compound & symmetry & case & method & remark & result \\
\hline
Mg2 Mn3 O8 & R$\bar{3}$m, rhombohedral & temperature: 300 & r2SCAN meta-GGA & without scattering by spins & LTC in the direction of easiest heat flow at 300 K from the phonon Boltzmann equation at the r2SCAN level 25.80 W m-1 K-1; κ$_{L}$ (avg., isotopically pure, 300 K, r2SCAN-BTE) 22.62 W m-1 K-1; lattice thermal conductivity κ$_{a}$ at 300 K from r2SCAN BTE calculations 25.80 W m-1 K-1; κ$_{L}$ along b at 300 K (r2SCAN, phonon BTE) 25.80 W m-1 K-1; lattice thermal conductivity along the c axis at 300 K (BTE, r2SCAN) 15.90 W m-1 K-1 \\
SnGeTe2 & R3m & - & r2SCAN meta-GGA & with spin-orbit coupling & signed distance to the hull of all other phases (positive above) 31 meV per atom \\
CaTl2 & P63/mmc & - & r2SCAN meta-GGA & - & mass density 8.59 g/cm^3; signed distance to the hull of all other phases (positive above) -3 meV per atom; cohesive energy E$_{c}$ 2.45 eV atom⁻¹; density of states at the Fermi level 0.24 per eV per atom \\
Al5 Mn3 N8 & P3m1, trigonal & - & r2SCAN meta-GGA & - & largest atomic magnetic moment 3.17 μB; spontaneous magnetization 0.00 T; abs((N_↑ − N_↓)/(N_↑ + N_↓)) at E$_{F}$ 0.00 %; energy of the lowest non-ferromagnetic order relative to the ferromagnetic state -24 meV per magnetic atom \\
ZnIn6Pb4 & I4/mmm & - & r2SCAN meta-GGA & - & volume per atom 28.1 Å^3/atom \\
InGeTe2 & R-3m & (10-11) surface & r2SCAN+rVV10 & - & work function 4.35 eV \\
Al1 Ge2 Y2 & Immm, orthorhombic & - & r2SCAN meta-GGA & - & total magnetic moment per atom 0.00 μ_B/atom \\
K2Se3 & Cmc21 & - & r2SCAN meta-GGA & - & clamped-ion permittivity ε$_{∞}$ computed with the r2SCAN functional 5.75 \\